First-principles data

r²SCAN predicts that Al₂ZnGeAs₄ [P-42m] has a shear modulus of 44 GPa and a Young's modulus of 110 GPa. r²SCAN predicts that Sn₇Mn₂Cd₇Ag₁₆Te₂₄S₆I₂ [Cm] has a shear modulus of 12 GPa and a Young's modulus of 34 GPa.